Within DFT-PBEsol, SrCuO₂ (P4/mmm, no. 123) (keeping the SrAgO₂ lattice) is found to have a compression modulus of 64 GPa.
Within hybrid DFT (HSE06), TlInSn₂Bi₂ (P1, no. 1) is found to have a calculated energy gap of 0.00 eV.
SrTaH7 (P21/m) (at 12 GPa) was studied in DFT-PBEsol (remark: doubtful: the gap is so narrow that the bands may be crossed or inverted), where its calculated lowest direct bandgap equals 0.621 eV.
Ru₂SiGe (P2₁, no. 4) was studied in DFT-PBEsol, where its G_VRH equals 98.17 GPa, its Hill-averaged Young's modulus equals 255.1 GPa, its Poisson's ratio (Voigt–Reuss–Hill average) equals 0.299, its longitudinal wave velocity of the polycrystalline aggregate equals 6.063 km s⁻¹ and its S-wave velocity of the polycrystalline material equals 3.246 km s⁻¹.
MnFe₃Co₃ (Fmm2, no. 42) was studied in MACE-MPA-0 (machine-learned potential), where its softest optical mode frequency at q = 0 (negative if unstable) equals 37.91 cm⁻¹.
Y₂CoMnCSi₂ (Cm, no. 8) was studied in hybrid DFT (HSE06), where its calculated energy gap equals 0.00 eV.
cadmium hafnate (I4/mcm, no. 140) was studied in optPBE-vdW, where its calculated lowest direct bandgap equals 1.198 eV.
Within rVV10, Cu2RhCo4Ni (P4/mmm) is found to have a formation enthalpy of 0.12 eV/atom.
Within DFT (r2SCAN), HMnOI (Cmc2₁, no. 36) is found to have an electron band mass of 0.34 m₀.
Within DFT (r2SCAN), Hf4MgN2Te (P-6m2) is found to have a mass density of 10.86 g/cc, a mean distance to the closest neighbouring atom of 2.452 Å, a lattice parameter along the a axis of 3.351 Å, a c of 14.06 Å and an average Te-site bond length (6 nearest neighbors) of 2.902 Å.
cadmium disulfate (P1̄, no. 2) (keeping the MgS₂O₇ lattice) was studied in hybrid DFT (HSE06), where its calculated energy gap equals 6.44 eV.
Within MACE-MPA-0+D3(BJ) (machine-learned potential), KIrS₂ (P3̄m1, no. 164) is found to have a formation enthalpy of -0.81 eV/atom.
Within r2SCAN-L, PbHg4SeTe4 (Imm2) is found to have a calculated lowest direct bandgap of 0.699 eV.
Ga₄Al₃P₆As (R3m, no. 160) (-0.5% biaxial strain parallel to (101̄0)) was studied in DFT-PBEsol, where its hole effective mass mh* harmonically averaged over directions equals 0.327 m₀, its energy difference ΔE with respect to the unstrained lattice equals 0.610 meV atom⁻¹ and its average in-plane stress (tensile positive) equals -0.865 GPa.
Within DFT-PBEsol, Ba₂IrO₄ (I4/mmm, no. 139) is found to have a volume of 14.9 A^3/atom.
Within MACE-MPA-0 (machine-learned potential), BaCa3Se4 (Cmmm) is found to have a formation enthalpy of -1.99 eV/atom.